Computed values

compound & case & method & remark & result \\
\hline
a-Si$_3$N$_4$ slab terminated by NH$_2$ (4.3 nm⁻²) and NH (4.3 nm⁻²) & reaction [C4H7O2]* + HfCl4 → Cl* + [C4H7O2]HfCl3 at a full inhibitor layer of butanoic acid (bound by nPrCOOH + NH2* → C4H7O2* + NH3; 4.3 per nm²), A = 1.16 nm² per cell & rev-vdW-DF2//r2SCAN+rVV10 & not checked against measurements; its edge-sharing tetrahedra may be unusually reactive; one patch of a glass that a learned potential made; the separated products may be too high; the slab has a lower form & reaction energy from the separated reactants to the separated products 0.20 eV \\
sinoite (disilicon dinitride oxide) & V$_\text{N}$ defect, total magnetization (μB): 0 for q = -1, 1 for q = -2 & HSE06 & such energies were too low in their lab check & vertical excitation energy from the defect level to the CBM, initial charge state -2 1.44 eV; vertical luminescence energy for valence-band hole capture, initial defect charge -2 5.15 eV \\
CH2C(C)CH adsorbed on Al-terminated RuAl(100) precovered with 1.9 tmm per nm² & 1.07 nm² cell, tmm: trimethylenemethane & rev-vdW-DF2 & - & nearest-neighbour C_ads–Al_surf distance 1.90 Å; nearest-neighbour C_ads–Ru_surf distance 2.07 Å; d_C–C of the adsorbed species 1.45 Å; d$_{max}$(C-H) within the adsorbate 1.10 Å \\
the gas-phase protolysis ZrF4 + HCl → ZrClF3 + HF & - & PW6B95-D3(BJ)//ωB97X-D3(BJ) & the same calculation in ωB97M-V missed its lab check on activation energies; the saddle lies below the separated products & activation enthalpy at 298 K relative to the separated reactants on the singlet surface 15.6 kJ/mol \\
an isolated pair of neutral In and Xe atoms & lowest electronic state found, relative to the separate atoms & scalar-relativistic PBE0 & not checked against measurements & E$_{int}$ at R = 1.4 Å 62.60 eV; E$_{int}$ at R = 1.5 Å 44.06 eV; E$_{int}$ at R = 1.6 Å 31.31 eV; E$_{int}$ at R = 1.8 Å 16.06 eV; E$_{int}$ at R = 2 Å 8.335 eV; E$_{int}$ at R = 2.2 Å 4.346 eV \\
bare W(110) slab & reaction Hf(NMe2)4 → C8H23HfN4* + H* (by C-H scission; Hf(NMe2)4 = tetrakis(dimethylamido)hafnium) at a full inhibitor layer of ethanethiol (bound by EtSH → C2H5S* + ½ H2; 6.1 per nm²), A = 1.48 nm² per cell & r2SCAN+rVV10 & the inhibitors move aside, over an unknown barrier & TS bond length of the reacting C–H pair 1.92 Å; TS bond length of the reacting H–W pair 2.07 Å; TS bond length of the reacting C–W pair 3.01 Å \\
Ru(0001) (clean surface) & O atom (bonded to C and Al, and to Ru of the surface) of intact adsorbed AlMe2(OiPr), θ = 0.99 nm⁻² & PBEsol ΔSCF on r2SCAN+rVV10 geometries & not checked against measurements; at best metastable, as a reacted form is lower & core-level O 1s binding-energy shift (relative to O bonded to C and Al in gaseous AlMe2(OiPr), after adding the adsorbate-free surface's work function) -0.24 eV \\
W((CH3)3CN)2(N(CH3)2)2 adsorbed on Si-terminated tetragonal WSi2(112) & - & optB88-vdW//rev-vdW-DF2 & the same calculation in rev-vdW-DF2 missed its lab check & binding energy to the surface (negative if bound) -2.91 eV; E$_f$ (vs. W(s), CH$_4$(g), NH$_3$(g), H$_2$(g)) 6.77 eV \\